Simulation summary

methylated amorphous SiO2 (a model of SiOCH), with 2.8 Si-CH3 and 1.4 OH per nm², carrying the product of O-H* + Ru(PhEt)(Et-chd) → O-Ru(PhEt)(Et-chd·H)*, reaction Ru(PhEt)(Et-chd·H)* + H2 → RuH(PhEt)(Et-chd·H)* + H* (with that H on an atom that held the fragment), 1.45 nm² cell by ωB97M-V//r2SCAN+rVV10 (remark: not checked against measurements; a lower path may exist; one patch of a glass that a learned potential made; the slab may have a lower form) -> activation energy from the adsorbed state 1.15 eV, E_TS − E(separated reactants) 1.09 eV
Si(111), with one H on each top Si atom, etch step (*Si)SiH2(OH) + H2O(g) → *SiH + SiH2(OH)2(g) (H2O breaking the last Si-Si back bond), 1.15 nm² cell by r2SCAN+rVV10 (remark: this method missed its lab check on barriers) -> activation barrier relative to the adsorbed reactants 1.35 eV, relative TS energy (separated reactants = 0) 0.96 eV, reverse barrier height measured from the adsorbed product state 1.93 eV